Simulation summary

Compound & Case & Method & Remark & Electron affinity [eV] \\
\hline
Br3LiSn & neutral lithium vacancy (VLi) in a sheet, 20-atom supercell & r2SCAN meta-GGA & doubtful & 5.92 \\